| compound | space group | theory | result | observed |
|---|---|---|---|---|
| Fe2P-type GePd₂ | - | r²SCAN | fraction of the positive contribution to thermal expansion canceled by modes with negative Grüneisen parameters at 300 K (r2SCAN) 0.00 %; mean linear thermal expansion coefficient at 300 K within the full quasi-harmonic approximation (r2SCAN) 16.0 10⁻⁶/K | - |
| MgN₅Ti₄ | Immm, orthorhombic | r²SCAN | fraction of the positive contribution to thermal expansion canceled by modes with negative Grüneisen parameters at 300 K (r2SCAN) 0.00 %; mean linear thermal expansion coefficient at 300 K within the full quasi-harmonic approximation (r2SCAN) 8.2 10⁻⁶/K | - |
| ordered Mg₀.₈Zn₀.₂Se | R3m, rhombohedral | r²SCAN | fraction of the positive contribution to thermal expansion canceled by modes with negative Grüneisen parameters at 300 K (r2SCAN) 30 %; mean linear thermal expansion coefficient at 300 K within the full quasi-harmonic approximation (r2SCAN) 6.6 10⁻⁶/K; adiabatic-to-isothermal elastic relaxation strength at 300 K with the r2SCAN meta-GGA 3.73 parts per thousand | - |
| BaRh5P2 | Immm | r²SCAN | fraction of the positive contribution to thermal expansion canceled by modes with negative Grüneisen parameters at 300 K (r2SCAN) 0.00 %; mean linear thermal expansion coefficient at 300 K within the full quasi-harmonic approximation (r2SCAN) 11.8 10⁻⁶/K; thermal mismatch stress per kelvin on silicon (r2SCAN thermal expansion) 1.97 MPa/K | - |
| La2Ga2Ge3 | C2/m | r²SCAN | fraction of the positive contribution to thermal expansion canceled by modes with negative Grüneisen parameters at 300 K (r2SCAN) 0.00 %; mean linear thermal expansion coefficient at 300 K within the full quasi-harmonic approximation (r2SCAN) 14.0 10⁻⁶/K | - |
| vanadium monoselenide (VSe) | P6₃/mmc, hexagonal | r²SCAN | fraction of the positive contribution to thermal expansion canceled by modes with negative Grüneisen parameters at 300 K (r2SCAN) 0.00 %; mean linear thermal expansion coefficient at 300 K within the full quasi-harmonic approximation (r2SCAN) 11.6 10⁻⁶/K; adiabatic-to-isothermal elastic relaxation strength at 300 K with the r2SCAN meta-GGA 12.88 parts per thousand | - |
| AlC₄Zr₆ | Cmcm, orthorhombic | r²SCAN | fraction of the positive contribution to thermal expansion canceled by modes with negative Grüneisen parameters at 300 K (r2SCAN) 0.00 %; mean linear thermal expansion coefficient at 300 K within the full quasi-harmonic approximation (r2SCAN) 6.1 10⁻⁶/K; absolute difference between the r2SCAN mean linear thermal expansion coefficient at 300 K and 21 × 10⁻⁶/K 15.0 10⁻⁶/K | - |
| A15 Mo3Si | Pm-3n | r²SCAN | fraction of the positive contribution to thermal expansion canceled by modes with negative Grüneisen parameters at 300 K (r2SCAN) 0.00 %; mean linear thermal expansion coefficient at 300 K within the full quasi-harmonic approximation (r2SCAN) 5.9 10⁻⁶/K; high-temperature limit of αK_T calculated with r²SCAN 4.95 MPa/K | linear thermal expansion coefficient = 6.98 10⁻⁶/K (A15, 298 to 1273 K) |
| C₂GaTi₄ | Cmcm, orthorhombic | r²SCAN | fraction of the positive contribution to thermal expansion canceled by modes with negative Grüneisen parameters at 300 K (r2SCAN) 0.00 %; mean linear thermal expansion coefficient at 300 K within the full quasi-harmonic approximation (r2SCAN) 6.9 10⁻⁶/K | - |
| MgPPt₅ | P4/mmm, tetragonal | r²SCAN | fraction of the positive contribution to thermal expansion canceled by modes with negative Grüneisen parameters at 300 K (r2SCAN) 0.00 %; mean linear thermal expansion coefficient at 300 K within the full quasi-harmonic approximation (r2SCAN) 10.3 10⁻⁶/K; adiabatic compression heating coefficient at 300 K calculated with the r²SCAN functional 3.32 K/GPa | - |
| CaRh6B4 | P6/mmm | r²SCAN | fraction of the positive contribution to thermal expansion canceled by modes with negative Grüneisen parameters at 300 K (r2SCAN) 1 %; mean linear thermal expansion coefficient at 300 K within the full quasi-harmonic approximation (r2SCAN) 7.7 10⁻⁶/K | - |
| Hf₂N₃Sc | P3̄m1, trigonal | r²SCAN | fraction of the positive contribution to thermal expansion canceled by modes with negative Grüneisen parameters at 300 K (r2SCAN) 0.00 %; mean linear thermal expansion coefficient at 300 K within the full quasi-harmonic approximation (r2SCAN) 6.9 10⁻⁶/K | - |
| D03 Co₃Fe | - | r²SCAN | fraction of the positive contribution to thermal expansion canceled by modes with negative Grüneisen parameters at 300 K (r2SCAN) 0.00 %; mean linear thermal expansion coefficient at 300 K within the full quasi-harmonic approximation (r2SCAN) 9.0 10⁻⁶/K | - |
| quaternary Heusler CoMnNiSn | - | r²SCAN | fraction of the positive contribution to thermal expansion canceled by modes with negative Grüneisen parameters at 300 K (r2SCAN) 0.00 %; mean linear thermal expansion coefficient at 300 K within the full quasi-harmonic approximation (r2SCAN) 11.6 10⁻⁶/K; E·⟨α_L⟩² (⟨α_L⟩ from r2SCAN at T = 300 K) 24.1 J/(m³ K²) | - |
| C₂InTi₄ | Cmcm, orthorhombic | r²SCAN | fraction of the positive contribution to thermal expansion canceled by modes with negative Grüneisen parameters at 300 K (r2SCAN) 0.00 %; mean linear thermal expansion coefficient at 300 K within the full quasi-harmonic approximation (r2SCAN) 7.6 10⁻⁶/K | - |
| Al₂O₇Si₂ | C2/c, monoclinic | r²SCAN | fraction of the positive contribution to thermal expansion canceled by modes with negative Grüneisen parameters at 300 K (r2SCAN) 16 %; mean linear thermal expansion coefficient at 300 K within the full quasi-harmonic approximation (r2SCAN) 2.2 10⁻⁶/K; maximum coefficient of linear thermal expansion in any direction at 300 K (r2SCAN) 3.3 10⁻⁶/K; r²SCAN coefficient of thermal expansion along the direction of lowest expansion at 300 K 0.3 10⁻⁶/K; lowest axial thermal expansion coefficient α_min at 300 K from r²SCAN 0.3 10⁻⁶/K | - |